PBEsol ΔSCF on r2SCAN+rVV10 geometries predicts that a surface Mo atom (bonded to H, O and 10 Mo, and to C of the adsorbate; 1.1 Å below the adsorbate-free surface's top heavy atom) beside reacted imidazole (split into C3H3N2 (on Mo) and H (on Mo)) on Mo(110) with half a monolayer of O adsorbed at three-fold hollows in a (2×1) pattern (at a coverage of 0.89/nm²) (remark: its lab check passed, but had no case like this; other products may be lower) has a core-level Mo 3d5/2 binding energy (from the Fermi level, calibrated to one measured line) of 227.99 eV and a core-level Mo 3d5/2 binding-energy shift (relative to the substrate's own line) of 0.10 eV.